Task: estimate the revPBE+D3(BJ) result for AlGaH6 (Imma, #74).
Answer: Voigt–Reuss–Hill shear modulus 30.82 GPa, polycrystalline Young's modulus (Hill) 70.09 GPa, highest zone-center phonon frequency of the computed cell 1910 cm^-1 and ΔH_mix relative to AlH3 (Fd-3m) and GaH3 (Fd-3m) 11.89 meV per atom

Task: estimate the PET-MAD-S 1.6 (machine-learned potential) result for TaNbC2 (C2/m).
Answer: Voigt–Reuss–Hill shear modulus 132.8 GPa and polycrystalline Young's modulus (Hill) 335.1 GPa

Q: What does PET-OMAD-S (machine-learned potential) give for Cu7Au2Zn3 (P321, #150)?
A: The Voigt–Reuss–Hill shear modulus is 35.93 GPa, the polycrystalline Young's modulus (Hill) is 99.14 GPa, the highest zone-center phonon frequency of the computed cell is 229.9 cm^-1, the ΔH_mix relative to Cu3Zn (P-6m2) and Au3Zn (P-6m2) is -14.69 meV per atom, the Hill-averaged Poisson ratio is 0.380 and the longitudinal sound velocity v_l (polycrystalline) is 4.088 km/s.

Q: What does PET-OMat-S (machine-learned potential) give for SnGeCSi5 (Amm2, #38)?
A: The Voigt–Reuss–Hill shear modulus is 28.51 GPa, the polycrystalline Young's modulus (Hill) is 76.23 GPa, the highest zone-center phonon frequency of the computed cell is 607.7 cm^-1, the Hill-averaged Poisson ratio is 0.337, the empirical Vickers hardness estimate is 4.306 GPa and the longitudinal sound velocity v_l (polycrystalline) is 5.475 km/s.